DFT results

compound, space group, case, theory, remark, result
"amorphous mixed oxide of indium, gallium and zinc in the atomic proportions 1:3:2", -, "Zn atom (bonded to 5 O; 3.94 Å from the defect) at an O vacancy holding one H (charge -1; as H on metal; the missing O was bonded to 2 Ga and 1 Zn; nearest metals Ga at 1.6 Å, Zn at 1.7 Å, Ga at 1.9 Å, Ga at 2.9 Å and Zn at 3.4 Å)", LAK on r2SCAN geometries, "such values missed their lab check; a learned potential made the glass; it may ionize in a larger cell; metals trap two of the electrons, and in HSE06 such forms are almost never as stable as charge +1", ⁶⁷Zn NQCC (C_Q) -13.8 MHz
"amorphous mixed oxide of indium, gallium and zinc in the atomic proportions 2:1:2", -, "O atom (neighbours Ga at 1.91 Å (which has 4 O), In at 2.20 Å (5 O), In at 2.30 Å (6 O), In at 2.50 Å (6 O); 2.46 Å from the defect) at an O vacancy holding one H (charge +1; as H on metal; the missing O was bonded to 2 In and 1 Ga; nearest metals In at 2.0 Å, Ga at 2.0 Å, In at 2.1 Å, Ga at 3.2 Å and Zn at 3.6 Å)", r2SCAN meta-GGA, such values missed their lab check; a learned potential made the glass; includes a lasting rearrangement of the glass, ¹⁷O quadrupole coupling constant (C_Q) -2.41 MHz; EFG tensor asymmetry 0.34
the reaction CF3C(O)CO* → CC(CF3)O* + O* on Ir(100), -, -, optB88-vdW//rev-vdW-DF2, not checked against measurements, reaction energy for separately adsorbed reactants and products 0.06 eV
SiHCl2 adsorbed on silicon-terminated IrSi(011) (lattice axes b < a < c) with a precoverage of 5.1 F per nm², -, 1.57 nm² cell, rev-vdW-DF2, this method missed its lab check on clean surfaces, "reaction energy to form it from the gases HCl, SiH4 and H2 -2.95 eV"
"amorphous mixed oxide of indium, gallium and zinc in the atomic proportions 10:1:1", -, "In atom (bonded to 6 O; 2.36 Å from the defect) at an O vacancy (charge +2; the missing O was bonded to 3 In; nearest metals In at 1.8 Å, In at 2.4 Å, In at 2.5 Å, In at 3.2 Å and In at 3.3 Å)", r2SCAN meta-GGA, "such values missed their lab check, which had only other elements; a learned potential made the glass", quadrupole coupling constant C_Q of ¹¹⁵In -257 MHz; EFG tensor asymmetry 0.80
monoclinic ZrO2, P21/c, "Ca on Zr's site next to Cl on O's site, charge 0, spin 1/2, on the O site with 3 Zr at a mean 2.09 Å, about C1 symmetry, nucleus: Cl with 3 O at 2.43 to 2.68 Å, 3 Zr at 2.48 to 2.87 Å and 1 Ca at 2.59 Å, part of the defect, 2.43 Å from the atom with the most spin", HSE06 hybrid DFT, this charge is never the stable one; the isotropic part lacks core polarization; in a test radical the isotropic part was over 25% off the all-electron value, ³⁵Cl isotropic HFCC 56.7 MHz; anisotropic HFCC b for ³⁵Cl (A∥ = a_iso + 2b) 26.8 MHz
cubic AuAl2, "Fm-3m, no. 225", "Os diffusing by the vacancy mechanism, on Al's site, paired with a vacancy of Al", r2SCAN meta-GGA, -, "net atomic charge of Os from Bader analysis, lowest-energy state -2.28 e; Os magnetic moment in the lowest-energy configuration 0 μB; ΔV_rel (ground state) -4.0 Å^3; minimum Os-Al distance in the ground state 2.59 angstrom; minimum Os-Au distance in the ground state 3.00 angstrom"
transition state 2 for aqueous-phase rupture of the In–N bond by HF plus H3O⁺ in an InF2(H2O)-NHIn(OH)2(H2O) cluster representing InN, -, "3 further explicit waters, etchant at 1 mol/L, its parts already together, a path on which the metal first binds the new group; at this point: In-N breaks and 2 H transfers", ωB97M-V/SMD//B3LYP-D4, -, WBI(In–N_leaving) 0.10; central In atomic charge (IAO) 1.65 e; IAO-derived partial atomic charge on the N being displaced -1.01 e
4H-SiC, P63mc, "As on Si's site next to interstitial H, on the quasi-cubic site of Si, net spin 1 μB at charge +1 and 0 μB at charge 0, in a metastable form at charge +1", HISS, one charge is never the lowest (negative U); such values missed their lab check, luminescence band width at 0 K for capture of an electron by the defect with charge +1 0.55 eV
the first intermediate in the aqueous oxidation of the In-P bond of In(OH)2(H2O)-PH2 (a cluster model of InP) by H2O2, -, "1 further explicit water, etchant at 1 mol/L, multistep oxidation; at this point: with the bond whole and no new group other than water on the metal after the oxidant has split", B3LYP-D4/C-PCM, -, In–P(leaving group) distance 2.546 angstrom
first transition state in the aqueous cleavage of the Si-Si bond of SiH3-SiH3 (a cluster model of silicon) by HF, -, "4 further explicit waters, etchant at 1 mol/L, associative path; at this point: Si-F forms and 2 H transfers", B3LYP-D4/C-PCM, -, Si–Si_LG distance (LG: leaving group) 2.341 angstrom; modulus of the imaginary frequency ωi 111 cm-1; bond-forming Si–F distance 2.256 angstrom; angle between the forming bond and the leaving-group bond 86 °
wurtzite AlN with In on 12.5% of the cation sites and Gd on 12.5% of the cation sites, -, "stress-free, one quasi-random Al36In6Gd6N48 cell, uniform polarization reversal through the layered hexagonal structure", DFT (PBEsol), the same calculation in r2SCAN+rVV10 missed its lab check; real films switch at far lower fields, "intrinsic switching field from the maximum slope of the energy path, forward 26.6 MV/cm; theoretical intrinsic coercivity from the steepest slope of the polarization-reversal path, backward 26.5 MV/cm"
clean anatase TiO2(101), -, "reaction Si2Cl6 → SiCl3* + SiCl3* (dissociative adsorption; SiCl3 = trichlorosilyl), 1.16 nm² cell", HSE06-D3(BJ)//r2SCAN+rVV10, -, computed band gap of the thin slab before the reaction step (surface states included) 4.04 eV; slab HOMO energy vs. vacuum before reaction -8.58 eV; energy of the slab's lowest unoccupied state relative to the vacuum level before reaction -4.54 eV; computed HOMO–LUMO gap of the thin slab at the TS (including surface states) 1.52 eV; computed HOMO–LUMO gap of the thin slab with adsorbed reaction products (including surface states) 1.95 eV
second transition state in the aqueous cleavage of the V-O bond of VO(OH)2-OVO(OH)2 (a cluster model of V2O5) by H2O2 (keeping its O-O bond), -, "3 further explicit waters, etchant at 1 mol/L, a path on which the metal first binds the new group; at this point: H transfer", B3LYP-D4/C-PCM, -, modulus of the imaginary frequency ωi 594 cm-1
"amorphous mixed oxide of indium, gallium and zinc in the atomic proportions 2:1:1", -, "In atom (bonded to 5 O; 3.07 Å from the defect) at an O vacancy with one H 2.6 Å away (charge -1; as H on metal; the missing O was bonded to 3 In; the metals nearest to the vacant site are In at 1.7 Å, In at 1.8 Å, In at 2.3 Å, In at 3.1 Å and Ga at 3.4 Å)", r2SCAN meta-GGA, "not checked against measurements; a learned potential made the glass; it may ionize in a larger cell; metals trap two of the electrons, and in HSE06 such forms are almost never as stable as charge +1; without the cell's charged background, about 0.2 eV higher per unit of positive charge; with the core hole its sign may differ", initial-state In 1s core-level shift (CLS) from the mean In binding energy in the defect-free film 0.05 eV; initial-state In 1s core-level shift (CLS) from the same atom's binding energy in the pristine structure 0.02 eV
o-HfO2, "Pca21, no. 29", "(Sc_Hf–F_O) defect complex, charge -1, spin 1/2, on the O site with 3 Hf at a mean 2.10 Å, about C1 symmetry, nucleus: Hf with 7 O at 2.06 to 2.25 Å, 3.44 Å from the atom with the most spin", DD-PBE0 on HSE06 geometries, this charge is never the stable one; the electron may be partly the host's own, site spin magnetisation (Voronoi-cell integration) 0.063 electrons
the aqueous oxidation of the Si-Si bond of Si(SiH3)(SnH3)(OH)-SiH3 (a cluster model of SiGeSn) by H2O2, -, "3 further explicit waters, etchant at 1 mol/L, multistep oxidation", LC-ωPBE-D3(BJ)/SMD//B3LYP-D4, this method missed its lab check, "free energy of the pre-reaction complex with respect to the isolated reactants at 25 °C 23.8 kJ/mol; ΔG_TS1 referenced to the separate reactants (Si–O bond making and H transfer, T = 25 °C) 71.6 kJ/mol; Gibbs energy of the addition intermediate at 25 °C measured from the isolated reactants 80.8 kJ/mol; ΔG‡ of TS2 measured from the separated reactants at 25 °C (Si–O formation with Si–Si and O–O scission and 2 H transfers) 137.8 kJ/mol; ΔGPC relative to isolated reactants (T = 25 °C) -488.7 kJ/mol"
F-terminated amorphous Al2O3 (7.2 F nm⁻²), -, "C atom (bonded to 3 H and Si; one of 3 alike) of intact adsorbed SiHMe3, coverage 0.90 per nm²", r2SCAN+rVV10, "one small patch, and a learned potential made the glass; the surface is metastable, as it has a lower form", bond length d(C-H) 1.09 angstrom; bond length d(C-Si) 1.85 angstrom; height above the topmost non-hydrogen atom of the adsorbate-free surface 0.8 angstrom
w-AlN, -, "(Y_Al–Ga_Al) defect complex, charge +1, spin 1/2, about C1 symmetry, nucleus: N with 4 Al at 1.85 to 1.91 Å, 2.79 Å from the atom with the most spin", HSE06 hybrid DFT, -, isotropic part of the nitrogen-14 hyperfine tensor 2.87 MHz; ¹⁴N anisotropic hyperfine constant b (A∥ = a + 2b) 3.77 MHz; CQ(¹⁴N) 0.22 MHz; asymmetry parameter of the electric-field-gradient (EFG) tensor 0.43; site spin magnetisation (Voronoi-cell integration) 0.066 electrons; integrated s spin density inside the atomic PAW sphere 0.002 electrons
Pt(111) (clean surface), -, "ordered monolayer of the phosphonic acid C12H11O3P (R-PO(OH)2 → RPO3H* + ½ H2, R = biphenyl-4-yl), 4.28 molecules per nm², 2 per cell", rev-vdW-DF2, not checked against measurements, energy of reaction per attached molecule starting from the unfunctionalised substrate and the gas (negative if downhill) -1.47 eV; SAM formation energy per area vs the unfunctionalized surface and gas-phase precursor (favorable when negative) -6.3 eV/nm²; work function of the bare surface 5.99 eV
Ti-on-W substitutional defect in unsupported monolayer 2H-WS2 subjected to 2% equibiaxial compression, -, -, HSE06 hybrid DFT, "such sites, shapes and spins missed their lab check", "net atomic charge of Ti from Bader analysis, charge state -1 1.67 e; N_↑ − N_↓ (q = -2) 0.0 μB; nearest-neighbour Ti–S distance in charge state -2 2.38 angstrom; net atomic charge of Ti from Bader analysis, charge state -2 1.66 e"
β-PbF2(111), -, "reaction Pb* + 2 F* + Zn(C2H5)2(g) → Pb vacancy + PbF(C2H5)(g) + ZnF(C2H5)(g) at a top Pb atom (originally bonded to 7 F), 1.35 nm² cell", rev-vdW-DF2//r2SCAN+rVV10, r2SCAN+rVV10 missed its lab check on which materials etch; may include a rearrangement of the surface; the vacancy's form may be peculiar to r2SCAN+rVV10, overall energy of reaction per atom etched 3.66 eV
clean Ta-terminated θ-TaN(0001), -, "ordered monolayer of the amine C12H27N (R-NH2 → RNH2*, R = dodecyl), 5.38 molecules per nm², 2 per cell", r2SCAN+rVV10 on rev-vdW-DF2 geometries, "not checked against measurements; the uncoated surface has a lower, rebuilt form", energy of reaction per attached molecule starting from the unfunctionalised substrate and the gas (negative if downhill) -2.03 eV
gas-phase oxidative addition Rh(EtCp) + SiH2Cl2 → RhH(SiHCl2)(EtCp), -, -, ωB97X-D3(BJ), "a species has a lower, rearranged form; an atom bridges the metal and another atom in the product", "q(Rh) (Hirshfeld, product) 0.18 e"